Calculated properties

fluorinated wurtzite ZnO(10-10) with 11.9 F/nm², ligand transfer F* + SOCl2 → Cl* + SOFCl, which hands Cl to a top Zn atom (originally bonded to 4 F and 1 O), 1.34 nm² cell | r²SCAN+rVV10 (remark: the surface is metastable, as it has a lower form) | Bader charge of the reacting F atom at the transition state -0.68 e | Bader charge of the reacting S atom at the transition state 1.93 e | Bader charge of the reacting Cl atom at the transition state -0.59 e